First-principles data

Task: estimate the DFT (r2SCAN) result for Cu3In2AlO6 (space group C2/m) (remark: doubtful: it includes the strain energy of another functional's geometry).
Answer: formation enthalpy -1.6 eV per atom

Task: estimate the PET-OMat-S (machine-learned potential) result for trigonal SnPb$_{3}$C$_{2}$Ge$_{2}$ (space group P3m1, No. 156).
Answer: formation enthalpy 0.9 eV per atom